DFT results

According to r²SCAN, Al3O3(PO4) (C2) has a bulk elastic modulus of 63 GPa. According to PBEsol, NaSr₆O₆F (P1) has a net magnetization of 0.0 Bohr magnetons per atom. According to r²SCAN, a neutral missing O atom in RuBO₃ (R-3c) has a change in total supercell magnetisation on introducing a vacancy of 0.00 μ_B. At the r²SCAN level, Ti₄AlC₃ (P6₃/mmc) shows a mass density of 4.38 g cm⁻³, an energy above the convex hull of competing phases of -2 meV per atom, a cohesive energy of the solid of 6.56 eV per atom and a total DOS at the Fermi energy of 0.23 per eV per atom. According to a fit to the RPA's screening (on r2SCAN's bands), Cu4Al4TeS7 (Pm) has a range-separation parameter of 1.27 Å⁻¹. According to HSE06, LiBa3Cu2Se2SF3 (Pmmn) has a V/N of 20 Å3/atom. At the r2SCAN+rVV10 level, Cs₃K(TeO₃)₂ (P-1) shows a mass density of 4.70 g cm⁻³, an energy above the convex hull of competing phases of 13 meV per atom and a cohesive energy of the solid of 3.77 eV per atom. In the lab, Cu2Se (berzelianite, Fm-3m) shows a density of 6.835 g/cm³ (X-ray). In the lab, Cu2Se (phase not stated) shows a cohesive energy of 3.34 eV per atom (heats of formation). According to r²SCAN, Cu₂Se (P4₃2₁2) has a mass density of 6.98 g cm⁻³, an energy above the convex hull of competing phases of 64 meV per atom and a cohesive energy of the solid of 3.53 eV per atom. Experiment gives TiO2 (C2/m) a density of 3.73 g/cm³ (TiO2(B), monoclinic). Experiment gives TiO2 (phase not stated) a cohesive energy of 6.45 eV per atom (heats of formation). According to r2SCAN+rVV10, TiO₂(B) (C2/m) has a mass density of 3.74 g cm⁻³, an energy above the convex hull of competing phases of 13 meV per atom and a cohesive energy of the solid of 6.90 eV per atom. At the r²SCAN level, Lu₂ZrWRu₄ (R-3m) shows a V/N of 17 Å3/atom. At the r²SCAN level, Ti₂CN (I4₁/amd) shows a bulk elastic modulus of 281 GPa. At the PBEsol level, Y₄GaTe₃ (P2/c) shows a shear modulus of elasticity of 35 GPa and a modulus of elasticity in tension of 89 GPa.